* hafnium tantalum niobium carbide Hf$_3$Ta$_2$NbC$_6$ in P$\bar{1}$, B replacing C (B$_{C}$) (next to 3 Hf, 2 Nb and 1 Ta), 1 out of 12: r2SCAN substitution energy E$_{sub}$ 0.60 eV
* Fe2PdCo6 in C2/m: HSE06 calculated bandgap energy 0.00 eV
* OsRuP4 in P2/m, (110) surface, 5.0 Å film: HSE06 calculated bandgap energy 0.53 eV
* Mg3Zn3S5Se in P1: r2SCAN+D3(BJ) calculated bandgap energy 3.17 eV
* beta-LiSn in I4$_1$/amd: PET-MAD-S 1.6 (machine-learned potential) formation enthalpy -0.34 eV/atom; vs expt.: LiSn (ζ): formation enthalpy -70.2 kJ/mol
* Pt$_3$SeS$_5$ in Cm: N12-SX (remark: doubtful) m$_h$* (harmonic average over directions) 1.199 mₑ
* intermetallic Co$_4$Pt$_3$ in I4/mmm: r2SCAN N(E) within ~0.2 eV of E$_F$ 0.788 states/eV per atom, spin polarization P close to the Fermi level -61.43 %, max. atomic spin moment m$_s$ 2.076 μ_B
* niobium sulfide NbS in P3m1, Na replacing Nb (Na$_{Nb}$), 1 out of 18: HSE06 (remark: doubtful: the cell isn't fully relaxed) N(E) within ~0.4 eV of E$_F$ 0.460 states/eV per atom
* palladium silver telluride Pd$_8$AgTe$_2$ in C2/m: PET-MAD-S 1.6 (machine-learned potential) lowest zone-center optical phonon frequency (negative if imaginary) 61.69 1/cm
* intermetallic CaPtGa$_2$ in Cmcm: r2SCAN+SOC formation enthalpy -0.84 eV/atom
* scandium thallium telluride ScTlTe$_2$ in R$\bar{3}$m, Br replacing Te (Br$_{Te}$), 1 out of 14: PBEsol substitution energy E$_{sub}$ -0.36 eV
* KNaAuAsO4 in I-4: SevenNet-0 (machine-learned potential) (remark: doubtful: the cell and its end members may not have kept one structure) energy relative to the composition-weighted average of KNa$_2$AsO$_4$ and KAu$_2$AsO$_4$ in their I$\bar{4}$2m forms 12.65 meV per atom
* intermetallic RhZn$_2$Ga in P6$_3$/mmc, (0001)-oriented surface, 15.8 Å thick: PBEsol calculated bandgap energy 0.00 eV
* intermetallic Mg$_2$Au in Pnma, neutral Mg antisite on the Au site (Mg$_{Au}$), 24-atom supercell, Au-rich conditions: PBEsol defect formation enthalpy ΔH$_f$ 2.57 eV
* Ba5Pb3O8 in I4mm: rev-vdW-DF2 (remark: doubtful: the cell and its end members may not have kept one structure) energy relative to the composition-weighted average of PbO and BaO in their P4/nmm forms -17.99 meV per atom
* cadmium zinc selenide Cd$_2$ZnSe$_3$ in Imm2, Br replacing Se (Br$_{Se}$) (next to 2 Cd and 2 Zn), 1 out of 15: SevenNet-0 (machine-learned potential) substitution energy E$_{sub}$ -0.24 eV